Relaxed structures from a DFT study of Hf on Al's site near the interface of amorphous HfO2 on amorphous Al2O3

They can include metastable forms and reference structures, such as a clean host or a free molecule. Learned potentials proposed many of the starting structures, and made any amorphous part.

A periodic cell (Al51Hf41O158, net moment 1 μB), relaxed in r2SCAN:
250
Lattice="11 0 0 0 11 0 0 0 23.3476" pbc="T T T"
Al 3.325 7.162 0.031
O 0.776 4.513 0.152
Hf 0.059 6.549 0.27
Hf 1.22 9.508 0.323
O 2.446 0.172 0.512
Hf 4.721 2.29 0.452
O 9.694 3.068 0.509
O 3.77 5.456 0.539
O 7.115 7.26 0.617
Hf 8.186 1.839 0.815
Hf 4.527 9.994 0.986
Hf 8.061 8.945 1.101
O 1.751 7.616 1.174
O 10.028 8.203 1.16
O 4.434 7.83 1.339
O 8.602 10.977 1.468
O 7.489 4.978 1.595
O 1.017 1.942 1.673
O 6.312 9.821 1.845
Hf 5.375 5.823 1.855
O 4.413 1.138 2.011
O 5.075 3.757 1.958
O 10.195 5.613 2.011
Hf 0.079 3.759 2.162
O 0.865 9.897 2.316
O 7.052 1.758 2.598
O 3.419 9.931 2.646
Hf 2.358 0.732 2.757
O 1.651 4.429 3.039
Hf 2.897 7.994 3.083
Hf 10.656 8.402 3.139
O 8.447 9.056 3.177
Hf 8.448 5.254 3.344
O 3.908 6.279 3.33
Hf 7.385 10.91 3.396
O 9.543 3.453 3.522
O 6.597 6.468 3.483
Hf 5.301 2.631 3.669
O 1.155 7.229 3.715
O 3.492 1.827 4.139
O 9.424 6.971 4.144
O 7.092 3.961 4.339
O 1.256 0.881 4.43
O 8.972 0.573 4.489
O 4.51 4.223 4.621
Hf 2.613 5.143 4.608
Hf 7.468 7.929 4.724
O 6.415 9.776 4.81
O 3.228 8.548 4.956
O 10.771 9.199 4.966
O 6.451 1.554 5.133
Hf 8.387 2.513 5.081
Hf 10.775 0.143 5.487
O 1.895 3.504 5.549
Hf 5.698 5.564 5.641
O 7.739 6.043 5.717
O 5.766 7.598 5.871
O 10.041 5.033 6.027
O 1.322 6.037 6.034
Hf 10.556 7.175 6.018
O 4.181 0.276 6.098
Hf 2.638 1.643 6.111
Hf 4.635 9.289 6.058
O 10.279 2.087 6.219
O 8.627 8.56 6.196
O 3.8 5.894 6.451
O 1.421 0.047 6.82
O 8.077 3.178 6.928
O 4.344 2.834 7.014
Hf 0.614 4.119 6.987
Hf 5.644 1.254 7.218
O 0.927 8.234 7.274
O 7.711 0.845 7.442
Hf 8.426 5.109 7.421
O 9.892 10.619 7.412
O 6.258 5.012 7.509
Hf 7.9 9.843 7.472
Hf 2.531 6.966 7.648
O 5.857 10.145 7.714
O 1.631 2.46 7.831
O 9.685 6.844 7.787
O 3.683 8.708 7.847
Hf 9.401 1.756 8.13
Hf 0.632 9.956 8.342
O 10.07 3.815 8.395
O 1.484 5.332 8.386
Hf 4.875 4.04 8.641
O 3.846 0.813 8.701
O 5.98 2.367 8.979
O 8.207 8.995 9.163
O 0.057 0.907 9.348
O 4.111 5.907 9.306
Hf 4.273 9.941 9.441
O 8.358 5.504 9.46
Hf 2.167 1.658 9.624
O 3.156 3.52 9.7
Hf 9.391 7.36 9.754
O 2.098 10.356 9.757
O 2.205 7.326 9.911
O 10.946 8.723 9.859
O 8.869 2.269 10.024
O 5.744 8.477 10.022
Hf 2.175 5.242 10.268
Hf 9.572 4.136 10.426
O 5.814 10.973 10.457
O 0.702 3.879 10.639
Hf 5.509 1.912 10.939
O 5.579 4.002 10.853
Hf 4.524 7.165 10.865
O 10.492 6.148 10.966
Hf 7.325 9.68 10.964
O 3.601 8.964 11.248
Hf 10.072 0.816 11.25
O 3.612 1.521 11.319
Hf 1.497 8.917 11.304
O 8.343 7.901 11.407
O 1.139 1.523 11.649
O 8.15 0.334 11.863
O 8.21 4.574 11.916
O 3.153 5.924 12.004
Al 6.473 4.802 12.103
O 6.095 6.534 12.06
O 10.903 10.095 12.066
O 9.957 2.771 12.286
Al 0.668 3.236 12.277
Al 10.663 6.491 12.7
Al 2.587 1.274 12.779
O 6.382 2.062 12.765
O 1.127 7.482 12.812
Al 7.466 7.423 12.919
O 6.851 9.149 12.942
O 0.113 4.844 13.199
O 2.07 10.42 13.158
Al 8.028 1.183 13.427
O 2.067 3.096 13.357
Al 2.73 6.598 13.605
O 9.051 6.63 13.574
O 9.752 0.603 13.782
O 4.061 0.743 13.772
Hf 8.867 4.386 13.838
Al 0.292 10.585 13.825
O 6.734 4.594 13.87
O 3.497 8.17 13.998
Al 5.537 1.525 14.25
Al 3.491 10.002 14.252
O 8.517 2.564 14.512
O 4.408 5.84 14.469
O 6.885 0.396 14.581
O 6.711 7.392 14.736
Al 6.789 9.617 14.661
O 0.899 1.169 14.801
Al 1.432 4.078 14.755
Al 10.221 1.936 14.969
O 1.934 5.799 15.035
Al 4.861 7.525 15.009
Al 5.481 4.623 15.11
O 10.859 9.592 15.227
O 10.684 3.754 15.336
O 5.106 9.478 15.278
O 5.226 2.843 15.405
O 8.234 9.165 15.61
O 8.466 5.235 15.833
Al 8.229 7.294 15.839
O 2.956 10.69 15.805
Al 2.169 1.273 16.048
O 2.303 3.142 16.006
O 10.006 7.067 16.243
Al 9.328 10.361 16.38
O 9.779 1.137 16.454
Al 10.245 5.22 16.515
Al 0.089 8.431 16.525
O 4.277 7.307 16.68
Al 2.338 6.242 16.793
O 5.887 4.903 16.879
Al 4.324 10.263 16.97
O 5.259 0.715 17.232
Al 5.531 2.382 17.151
O 1.646 7.882 17.17
Al 7.645 4.661 17.342
O 0.78 5.449 17.333
O 7.28 2.837 17.366
O 7.377 7.165 17.464
Al 8.545 1.634 17.587
O 8.004 10.968 17.596
O 2.509 1.508 17.748
O 10.351 9.643 17.66
Al 2.557 3.346 17.784
Al 5.624 7.598 17.788
O 3.222 5.129 17.875
O 9.632 4.374 17.977
O 5.541 9.322 17.991
O 2.986 10.038 18.226
O 4.441 3.138 18.412
Al 4.928 4.96 18.452
Al 2.137 8.628 18.701
Al 6.879 10.23 18.693
O 1.198 3.509 18.961
Al 0.206 5.009 19.042
O 7.641 5.125 19.073
O 9.155 2.05 19.155
O 5.335 6.572 19.163
Al 2.716 0.48 19.261
Al 8.026 6.98 19.257
Al 10.713 10.351 19.252
O 9.744 6.892 19.51
O 7.666 8.86 19.505
O 0.882 0.608 19.564
Al 8.843 3.844 19.609
O 0.709 8.971 19.696
O 1.145 6.245 19.954
O 3.091 7.903 19.954
O 6.714 0.431 20.073
Al 1.028 2.275 20.212
O 2.782 1.975 20.288
O 5.375 4.432 20.268
Al 4.001 3.202 20.398
O 9.463 10.771 20.398
Al 8.278 1.276 20.539
Al 0.023 7.54 20.472
O 10.296 4.233 20.559
O 3.809 10.637 20.55
Al 2.715 6.304 20.792
O 7.857 3.045 20.873
Al 5.746 6.09 20.982
O 7.286 6.977 20.992
O 3.006 4.527 21.127
Al 4.011 8.88 21.149
Al 7.276 8.712 21.22
Al 5.312 0.307 21.267
O 5.096 2.24 21.426
O 5.694 9.375 21.542
Al 6.406 3.494 21.656
O 4.353 6.965 21.727
O 0.509 2.413 21.915
Al 9.552 10.626 22.15
O 0.084 8.085 22.18
O 8.48 1.008 22.312
Al 10.402 3.874 22.363
O 6.411 5.104 22.413
O 1.96 6.354 22.431
O 8.403 9.305 22.449
O 9.458 5.543 22.728
O 3.143 8.966 22.78
Al 2.528 4.569 22.909
O 0.093 10.956 22.884
O 5.213 0.393 23.048
O 2.858 2.808 23.233
Al 1.381 1.563 23.285
O 6.645 2.737 23.307
Al 7.792 5.734 23.341

A periodic cell (Al51Hf41O158, net moment 1 μB), relaxed in r2SCAN:
250
Lattice="11 0 0 0 11 0 0 0 23.3476" pbc="T T T"
Al 3.329 7.141 0.002
O 0.781 4.511 0.148
Hf 0.058 6.552 0.211
Hf 4.724 2.281 0.45
Hf 1.328 9.44 0.421
O 9.717 3.061 0.528
O 3.773 5.444 0.522
O 7.18 7.273 0.563
O 2.513 0.164 0.653
Hf 8.216 1.84 0.839
Hf 4.429 9.978 1.04
O 10.12 8.272 1.15
Hf 8.077 8.949 1.091
O 1.751 7.481 1.155
O 4.429 7.834 1.32
O 8.639 10.991 1.501
O 7.48 4.988 1.589
O 1.019 1.931 1.716
O 6.335 9.834 1.786
O 5.088 3.785 1.946
Hf 5.306 5.835 1.901
O 10.193 5.661 2.021
O 4.469 1.246 2.081
Hf 0.094 3.77 2.148
O 1.077 9.71 2.478
O 7.128 1.799 2.68
Hf 2.439 0.751 2.833
O 3.654 10.063 2.93
O 1.669 4.405 3.033
Hf 2.838 8.147 2.986
Hf 10.681 8.257 3.143
O 8.443 9.026 3.165
Hf 8.435 5.273 3.31
O 3.87 6.371 3.315
Hf 7.374 10.884 3.337
O 9.545 3.485 3.518
O 6.592 6.489 3.495
Hf 5.29 2.689 3.672
O 1.193 7.114 3.71
O 3.484 1.903 4.193
O 9.398 6.966 4.196
O 7.09 4.004 4.341
O 8.932 0.551 4.517
O 1.254 0.898 4.459
Hf 2.547 5.3 4.546
O 4.488 4.312 4.564
Hf 7.434 7.964 4.73
O 6.353 9.802 4.746
Hf 8.37 2.519 5.021
O 3.128 8.507 4.992
O 10.77 9.158 4.956
O 6.404 1.634 5.212
Hf 10.753 0.113 5.461
O 1.892 3.604 5.571
Hf 5.66 5.613 5.625
O 7.693 6.114 5.774
O 5.709 7.644 5.853
Hf 4.562 9.333 5.959
O 4.115 0.321 6.139
Hf 2.581 1.711 6.106
O 10.02 5.118 6.09
O 1.284 6.114 6.062
Hf 10.495 7.235 6.072
O 10.271 2.106 6.166
O 8.566 8.654 6.207
O 3.774 5.902 6.472
O 1.385 0.08 6.843
O 8.1 3.2 6.893
O 4.283 2.864 7.017
Hf 0.614 4.201 6.982
Hf 5.619 1.299 7.187
O 0.875 8.266 7.316
Hf 8.379 5.144 7.427
O 9.87 10.676 7.401
O 7.696 0.883 7.544
O 6.23 5.009 7.494
Hf 7.863 9.898 7.533
Hf 2.522 7.017 7.615
O 5.829 10.184 7.697
O 9.559 6.96 7.825
O 3.653 8.757 7.816
O 1.549 2.491 7.866
Hf 9.416 1.84 8.052
Hf 0.605 9.988 8.347
O 10.052 3.861 8.394
O 1.453 5.404 8.402
Hf 4.834 4.071 8.603
O 3.823 0.875 8.761
O 5.949 2.413 8.962
O 4.092 5.928 9.304
O 8.328 9.326 9.331
O 10.972 0.858 9.402
Hf 4.234 9.973 9.395
O 8.328 5.535 9.47
Hf 2.142 1.689 9.638
O 3.129 3.54 9.703
Hf 9.361 7.431 9.791
O 2.08 10.386 9.757
O 2.239 7.367 9.946
O 10.951 8.73 9.886
O 8.903 2.252 10.005
O 5.727 8.479 9.981
Hf 2.166 5.268 10.259
Hf 9.545 4.169 10.41
O 5.754 10.991 10.475
O 0.68 3.926 10.654
Hf 5.439 1.948 10.907
O 5.538 4.02 10.868
Hf 4.467 7.19 10.859
O 10.448 6.202 10.958
Hf 7.167 9.639 11.026
O 3.615 9.016 11.247
Hf 10.121 0.908 11.302
Hf 1.504 8.943 11.315
O 3.56 1.572 11.359
O 8.242 7.885 11.405
O 1.114 1.573 11.691
O 8.208 0.273 11.755
O 8.185 4.583 11.902
O 3.131 5.931 12.008
O 10.912 10.13 12.048
Al 6.448 4.827 12.089
O 6.038 6.551 12.066
O 9.948 2.79 12.269
Al 0.645 3.321 12.304
O 6.383 2.001 12.716
Al 10.617 6.538 12.7
Al 2.561 1.304 12.824
O 1.103 7.496 12.817
Al 7.41 7.405 12.951
O 6.781 9.136 12.978
O 2.067 10.422 13.149
O 10.993 4.88 13.174
Al 8.016 1.163 13.357
O 2.038 3.147 13.379
Al 2.718 6.587 13.616
O 9.007 6.672 13.582
O 9.771 0.631 13.709
O 4.035 0.757 13.808
Hf 8.854 4.392 13.823
O 6.723 4.613 13.848
Al 0.294 10.578 13.819
O 3.482 8.163 13.999
Al 5.542 1.513 14.244
Al 3.476 9.993 14.253
O 6.905 0.379 14.541
O 8.509 2.556 14.454
O 4.389 5.842 14.483
Al 6.775 9.613 14.697
O 0.907 1.161 14.794
Al 1.468 4.04 14.835
O 6.691 7.377 14.754
Al 10.211 1.933 14.947
O 1.921 5.773 15.037
Al 4.845 7.523 15.024
Al 5.487 4.636 15.104
O 10.84 9.587 15.212
O 10.702 3.726 15.322
O 5.093 9.471 15.281
O 5.248 2.863 15.359
O 8.231 9.15 15.608
O 8.472 5.219 15.815
Al 8.237 7.273 15.83
O 2.915 10.625 15.809
O 2.347 3.093 16.031
Al 2.176 1.223 16.065
O 10.018 7.052 16.226
O 9.743 1.116 16.412
Al 9.319 10.34 16.393
Al 10.245 5.201 16.504
Al 0.097 8.422 16.514
O 4.296 7.319 16.701
Al 2.328 6.211 16.805
O 5.907 4.887 16.871
Al 4.332 10.238 16.96
O 5.225 0.724 17.07
Al 5.532 2.381 17.104
O 1.651 7.857 17.151
O 7.282 2.806 17.343
Al 7.667 4.622 17.336
O 0.781 5.406 17.317
O 7.401 7.155 17.462
Al 8.543 1.609 17.59
O 8.008 10.941 17.609
O 10.37 9.639 17.655
O 2.512 1.462 17.761
Al 2.586 3.299 17.811
Al 5.653 7.6 17.799
O 9.622 4.319 17.94
O 3.237 5.106 17.868
O 5.589 9.334 17.999
O 3.015 10.009 18.225
O 4.457 3.11 18.387
Al 4.949 4.941 18.445
Al 2.167 8.594 18.684
Al 6.944 10.178 18.749
O 1.206 3.476 18.958
Al 0.211 4.983 19.036
O 7.658 5.087 19.066
O 9.167 2.015 19.151
O 5.374 6.551 19.156
Al 2.74 0.445 19.276
Al 8.061 6.935 19.252
Al 10.748 10.324 19.263
O 9.791 6.798 19.438
O 7.753 8.817 19.524
O 0.914 0.576 19.589
Al 8.859 3.807 19.605
O 0.731 8.926 19.666
O 1.191 6.213 19.905
O 3.136 7.867 19.917
O 6.762 0.401 20.098
Al 1.056 2.253 20.231
O 5.397 4.403 20.243
O 2.812 1.958 20.278
Al 4.034 3.176 20.403
Al 0.045 7.485 20.422
O 9.523 10.754 20.428
O 10.315 4.208 20.545
O 3.844 10.613 20.536
Al 8.329 1.242 20.57
Al 2.748 6.275 20.765
O 7.894 3.013 20.886
Al 5.777 6.059 20.972
O 7.328 6.941 20.985
O 3.032 4.496 21.117
Al 4.047 8.848 21.126
Al 7.332 8.676 21.244
Al 5.336 0.267 21.288
O 5.133 2.211 21.416
O 5.738 9.348 21.494
Al 6.436 3.456 21.659
O 4.383 6.935 21.707
O 0.524 2.394 21.928
O 0.021 8.005 22.114
Al 9.656 10.617 22.187
O 8.572 1.003 22.342
Al 10.41 3.851 22.361
O 6.427 5.068 22.392
O 1.972 6.329 22.383
O 8.451 9.324 22.453
O 9.45 5.484 22.721
O 3.134 8.93 22.707
Al 2.53 4.549 22.896
O 0.205 10.953 22.944
O 5.146 0.365 23.06
O 2.856 2.784 23.236
Al 1.371 1.51 23.334
O 6.662 2.697 23.316
Al 7.79 5.713 23.329

A periodic cell (Al51Hf41O158, charge +1), relaxed in r2SCAN:
250
Lattice="11 0 0 0 11 0 0 0 23.3476" pbc="T T T"
Al 3.322 7.155 0.033
O 0.773 4.51 0.16
Hf 0.064 6.548 0.256
Hf 1.216 9.5 0.338
O 2.444 0.166 0.536
Hf 4.716 2.29 0.458
O 9.691 3.071 0.518
O 3.766 5.451 0.549
O 7.128 7.262 0.61
Hf 8.189 1.841 0.819
Hf 4.531 9.984 0.98
Hf 8.078 8.937 1.095
O 1.756 7.607 1.179
O 10.061 8.224 1.156
O 4.437 7.824 1.339
O 8.606 10.98 1.479
O 7.491 4.985 1.589
O 1.009 1.937 1.686
O 6.327 9.817 1.815
Hf 5.378 5.82 1.85
O 4.424 1.151 2.028
O 5.08 3.759 1.968
O 10.203 5.638 2.021
Hf 0.082 3.765 2.157
O 0.895 9.872 2.348
O 7.082 1.772 2.643
O 3.45 9.934 2.658
Hf 2.36 0.722 2.761
O 1.659 4.412 3.043
Hf 2.909 8 3.077
Hf 10.679 8.351 3.14
O 8.458 9.045 3.172
Hf 8.447 5.273 3.331
O 3.926 6.288 3.345
Hf 7.397 10.893 3.364
O 9.544 3.478 3.528
O 6.604 6.479 3.485
Hf 5.289 2.632 3.675
O 1.187 7.189 3.714
O 3.486 1.817 4.154
O 9.426 6.977 4.174
O 7.089 3.986 4.34
O 1.252 0.879 4.438
O 8.954 0.568 4.508
O 4.499 4.222 4.622
Hf 2.603 5.168 4.596
Hf 7.461 7.95 4.729
O 6.363 9.781 4.742
Hf 8.379 2.525 5.048
O 3.211 8.551 4.963
O 10.781 9.177 4.969
O 6.435 1.597 5.195
Hf 10.764 0.125 5.473
O 1.901 3.524 5.57
Hf 5.697 5.576 5.614
O 7.734 6.073 5.732
O 5.754 7.61 5.867
O 1.321 6.06 6.041
Hf 4.634 9.305 6.026
O 4.165 0.288 6.131
Hf 2.616 1.646 6.103
O 10.045 5.091 6.083
Hf 10.538 7.2 6.053
O 10.291 2.108 6.185
O 8.584 8.635 6.206
O 3.803 5.888 6.456
O 1.412 0.047 6.828
O 8.105 3.189 6.911
O 4.312 2.833 7.023
Hf 0.624 4.15 6.99
Hf 5.646 1.277 7.206
O 0.917 8.232 7.297
Hf 8.407 5.134 7.43
O 9.898 10.658 7.406
O 7.724 0.863 7.538
O 6.255 5.003 7.487
Hf 7.904 9.876 7.544
Hf 2.546 6.975 7.636
O 5.867 10.156 7.708
O 9.593 6.942 7.812
O 3.681 8.722 7.833
O 1.573 2.45 7.861
Hf 9.436 1.818 8.075
Hf 0.631 9.954 8.345
O 10.067 3.844 8.399
O 1.473 5.361 8.395
Hf 4.864 4.051 8.611
O 3.847 0.842 8.744
O 5.978 2.391 8.969
O 4.11 5.909 9.295
O 8.355 9.303 9.34
O 10.985 0.832 9.401
Hf 4.252 9.95 9.419
O 8.349 5.522 9.47
Hf 2.166 1.663 9.637
O 3.152 3.519 9.693
Hf 9.379 7.405 9.795
O 2.099 10.367 9.753
O 2.247 7.335 9.933
O 10.973 8.706 9.878
O 8.916 2.236 10.011
O 5.746 8.462 9.991
Hf 2.185 5.243 10.262
Hf 9.561 4.152 10.425
O 5.771 10.972 10.48
O 0.698 3.906 10.648
Hf 5.466 1.931 10.914
O 5.558 4.008 10.861
Hf 4.489 7.164 10.862
O 10.461 6.174 10.968
Hf 7.189 9.621 11.035
O 3.622 8.986 11.246
Hf 10.138 0.892 11.309
O 3.583 1.552 11.346
Hf 1.513 8.924 11.32
O 8.264 7.867 11.41
O 1.139 1.554 11.68
O 8.218 0.264 11.754
O 8.202 4.563 11.916
O 3.145 5.919 12.007
O 10.928 10.116 12.05
Al 6.463 4.806 12.096
O 6.059 6.533 12.07
O 9.975 2.78 12.266
Al 0.675 3.296 12.299
O 6.401 2.005 12.719
Al 10.645 6.509 12.708
Al 2.587 1.292 12.817
O 1.119 7.486 12.813
Al 7.431 7.389 12.958
O 6.802 9.123 12.983
O 0.064 4.859 13.193
O 2.076 10.424 13.162
Al 8.025 1.153 13.357
O 2.06 3.122 13.382
Al 2.734 6.583 13.619
O 9.032 6.642 13.577
O 9.778 0.626 13.704
O 4.065 0.743 13.789
Al 0.303 10.576 13.828
Hf 8.854 4.392 13.85
O 6.725 4.598 13.861
O 3.491 8.166 14
Al 5.555 1.516 14.242
Al 3.489 9.998 14.263
O 6.909 0.376 14.544
O 8.512 2.548 14.452
O 4.393 5.839 14.476
Al 6.774 9.61 14.7
O 0.895 1.164 14.806
Al 1.442 4.064 14.806
O 6.697 7.37 14.759
Al 10.21 1.932 14.95
O 1.923 5.791 15.045
Al 4.847 7.521 15.027
Al 5.477 4.627 15.11
O 10.836 9.588 15.218
O 10.678 3.743 15.332
O 5.095 9.472 15.293
O 5.239 2.848 15.376
O 8.222 9.152 15.623
O 8.458 5.228 15.833
O 2.933 10.668 15.812
Al 8.22 7.284 15.86
O 2.313 3.122 16.029
Al 2.161 1.253 16.07
O 10 7.062 16.247
O 9.735 1.123 16.417
Al 9.309 10.348 16.398
Al 10.238 5.217 16.522
Al 0.086 8.429 16.523
O 4.271 7.305 16.698
Al 2.331 6.235 16.809
O 5.881 4.894 16.881
Al 4.314 10.261 16.978
Al 5.522 2.388 17.131
O 5.243 0.723 17.16
O 1.64 7.877 17.171
Al 7.641 4.648 17.347
O 0.774 5.437 17.336
O 7.273 2.829 17.35
O 7.37 7.159 17.478
Al 8.529 1.623 17.585
O 7.996 10.954 17.611
O 10.354 9.646 17.66
O 2.501 1.491 17.766
Al 2.562 3.33 17.806
Al 5.619 7.601 17.806
O 3.218 5.122 17.887
O 9.619 4.364 17.974
O 5.543 9.33 18.002
O 2.987 10.031 18.237
O 4.441 3.127 18.41
Al 4.927 4.954 18.459
Al 2.135 8.621 18.705
Al 6.891 10.208 18.722
O 1.193 3.501 18.967
Al 0.2 5.003 19.049
O 9.141 2.043 19.15
O 7.632 5.11 19.078
O 5.335 6.567 19.175
Al 2.71 0.469 19.28
Al 8.023 6.96 19.271
Al 10.713 10.346 19.259
O 9.743 6.868 19.508
O 7.668 8.837 19.526
O 0.879 0.6 19.583
Al 8.838 3.833 19.612
O 0.703 8.961 19.693
O 1.145 6.237 19.955
O 3.089 7.897 19.96
O 6.712 0.422 20.083
Al 1.026 2.272 20.224
O 2.78 1.972 20.297
O 5.372 4.423 20.271
Al 4 3.196 20.409
O 9.459 10.768 20.399
Al 8.276 1.271 20.545
Al 0.02 7.53 20.468
O 10.293 4.222 20.56
O 3.808 10.63 20.561
Al 2.712 6.297 20.794
O 7.859 3.039 20.883
Al 5.738 6.08 20.99
O 7.288 6.957 21.011
O 3.005 4.521 21.136
Al 7.273 8.693 21.24
Al 4.008 8.874 21.157
Al 5.309 0.302 21.275
O 5.096 2.235 21.434
O 5.692 9.367 21.558
Al 6.404 3.485 21.663
O 4.349 6.96 21.734
O 0.504 2.408 21.925
Al 9.558 10.625 22.149
O 0.082 8.077 22.174
O 8.486 1.005 22.32
Al 10.399 3.869 22.364
O 6.396 5.093 22.425
O 1.957 6.347 22.434
O 8.413 9.301 22.45
O 9.46 5.537 22.728
O 3.137 8.963 22.788
Al 2.526 4.563 22.915
O 0.096 10.952 22.896
O 5.202 0.395 23.054
O 2.851 2.801 23.244
Al 1.375 1.556 23.296
O 6.643 2.73 23.32
Al 7.79 5.734 23.326
